First-principles data

(110) HfPdCu surface (space group I4mm), 11.9 Å slab; HSE06 (remark: doubtful: it includes the strain energy of another functional's geometry); E_surf 1.70 J/m^2
(100) NaCoNi2O6 surface (space group C2/m), 9.3 Å slab; r²SCAN; E_surf 1.55 J/m^2
(100) BaMnN3 surface (space group Cmcm), 8.3 Å slab; HSE06 (remark: doubtful: it includes the strain energy of another functional's geometry); E_surf 0.73 J/m^2
Ni3CuAl2 (space group P4/mmm), (110) surface, 6.1 Å film; r²SCAN; E_surf 1.77 J/m^2
CsAsF4 (space group C2), (100) surface, 19.0 Å film; BLYP (remark: doubtful: it includes the strain energy of another functional's geometry); E_surf 0.05 J/m^2
(100) CaMgCu surface (space group P4/nmm), 12.7 Å slab; PET-OMat-S (machine-learned potential); E_surf 0.67 J/m^2
(001) InTaO4 surface (space group C2/m), 19.9 Å slab; r²SCAN+D3(BJ); E_surf 1.32 J/m^2
Pb4STe3 (space group C2/m), (100) surface, 7.3 Å film; PBEsol; E_surf 0.64 J/m^2
(010) Li2PtO3 surface (space group C2/m), 4.5 Å slab; HSE06 (remark: doubtful: it includes the strain energy of another functional's geometry); E_surf 3.42 J/m^2
(001) HfAs surface (space group Cmcm), 10.9 Å slab; PET-MAD-S 1.6 (machine-learned potential); E_surf 2.02 J/m^2
(100) Ta3W2Mo surface (space group P2/m), 5.6 Å slab; vdW-DF3-opt2 (remark: doubtful: it includes the strain energy of another functional's geometry); E_surf 3.43 J/m^2
(110) MnFe4Ni5 surface (space group P4/m), 11.7 Å slab; r²SCAN; E_surf 2.62 J/m^2
(11-20) L11 AuCu surface, 12.7 Å slab; HSE06 (remark: doubtful: it includes the strain energy of another functional's geometry); E_surf 1.13 J/m^2
(110) Ir4Ni5 surface (space group I4/mmm), 22.0 Å slab; PBEsol; E_surf 2.87 J/m^2
MgYAuCu (space group F-43m), (110) surface, 9.5 Å film; r²SCAN+D3(BJ); E_surf 1.36 J/m^2
(11-20) Sc4InGaN2 surface (space group P-6m2), 6.4 Å slab; LDA (remark: doubtful: it includes the strain energy of another functional's geometry); E_surf 1.65 J/m^2
Rb2NiCl5 (space group I4mm), (100) surface, 7.0 Å film; HSE06; E_surf 0.11 J/m^2
(001) Ti6CN3 surface (space group P21/m), 8.3 Å slab; rVV10 (remark: doubtful: it includes the strain energy of another functional's geometry); E_surf 2.76 J/m^2
LaPdNiGe2 (space group P4/nmm), (100) surface, 4.2 Å film; r²SCAN; E_surf 1.26 J/m^2
Mg2Ir2Si (space group P4/mbm), (100) surface, 6.1 Å film; PBEsol; E_surf 1.99 J/m^2
(101) Ti4CoGe3 surface (space group I4/mcm), 4.4 Å slab; r²SCAN+rVV10 (remark: doubtful: it includes the strain energy of another functional's geometry); E_surf 1.96 J/m^2
(010) MoPd5 surface (space group Cmmm), 17.4 Å slab; MEAM (force field); E_surf 1.56 J/m^2
(010) InGa3PSb3 surface (space group P1), 8.5 Å slab; r²SCAN; E_surf 0.47 J/m^2
(110) MgPtIn surface (space group I4mm), 14.7 Å slab; PET-OMat-S (machine-learned potential); E_surf 0.64 J/m^2
(111) Mn surface (space group Pm-3n), 5.4 Å slab; PBEsol (remark: doubtful); E_surf 3.26 J/m^2
(001) FePt2 surface (space group I4/mmm), 11.3 Å slab; PBEsol; E_surf 1.87 J/m^2
(100) HfTi2Si2 surface (space group P4/mbm), 6.9 Å slab; HSE06 (remark: doubtful: it includes the strain energy of another functional's geometry); E_surf 2.58 J/m^2
(110) CuSnSb surface (space group F-43m), 11.4 Å slab; PBEsol; E_surf 0.55 J/m^2
(100) Na2Tl3Br5 surface (space group C2/m), 12.7 Å slab; r²SCAN; E_surf 0.21 J/m^2
(100) Sn5SSe4 surface (space group C2/m), 12.1 Å slab; PET-OMat-S (machine-learned potential) (remark: doubtful: the cells may differ in a second way, such as a distortion that only some of them made, so their differences needn't come from the stated change); E_surf 0.17 J/m^2
Ni2Ag2In5Bi (space group P3m1), (11-20) surface, 9.0 Å film; r²SCAN; E_surf 0.52 J/m^2
(10-10) La3RhAl3Sn2 surface (space group P-62m), 19.3 Å slab; rev-vdW-DF2 (remark: doubtful: it includes the strain energy of another functional's geometry); E_surf 0.95 J/m^2